crystal & symmetry & case & functional & remark & result \\
\hline
α-tin(II) oxide & P4/nmm & -3% uniaxial strain along [110] & optB88-vdW & without LO-TO splitting & highest phonon wavenumber at q = 0 (without LO–TO splitting) 477 cm⁻¹ \\
GaAg$_{2}$Ce & #225 & - & HSE06 & - & lowest zone-centre optic mode frequency (negative when imaginary) 86.34 cm⁻¹ \\
trigonal PdInNiSn$_2$ & P3m1 & - & HISS & - & cell volume per atom 19.1 Å^3/atom \\
Sr2BaIn & P4mm & on the lattice of Sr2BaAl & PBEsol & - & lowest zone-centre optic mode frequency (negative when imaginary) 52.54 cm⁻¹ \\
Sc4MoWN8 & F222 & - & MACE-MPA-0+D3(BJ) (machine-learned potential) & - & cell volume per atom 12.8 Å^3/atom \\
Sc3P2Se & Immm & - & OFR2 & - & E$_f$ -1.72 eV per atom \\
monoclinic Al$_2$S$_3$ (aluminium sulphide) & C2/m & -2% biaxial strain in the (001) plane & r²SCAN+D3(BJ) & - & lowest zone-centre optic mode frequency (negative when imaginary) 68.23 cm⁻¹ \\
hexagonal TaNi$_5$ & P$\bar{6}$2m & - & MACE-MPA-0 (machine-learned potential) & - & lowest zone-centre optic mode frequency (negative when imaginary) 121.6 cm⁻¹ \\
tetragonal AgLaSn & I4/mmm & - & SevenNet-0 (machine-learned potential) & - & E$_f$ -0.52 eV per atom \\
A15 Ti$_3$Pt & - & +4.5% shear strain between [001] and [110] & PET-OMat-S (machine-learned potential) & without LO-TO splitting & highest phonon wavenumber at q = 0 (without LO–TO splitting) 328 cm⁻¹ \\
tetragonal Sr$_2$ZnAl$_7$ & P$\bar{4}$m2 & - & r²SCAN & - & electronic DOS in a window of about ±0.2 eV centered on the Fermi energy 0.214 states/eV per atom \\
rhombohedral LaH$_2$I & R$\bar{3}$m & - & vdW-DF-C09 & without LO-TO splitting & highest phonon wavenumber at q = 0 (without LO–TO splitting) 1071 cm⁻¹ \\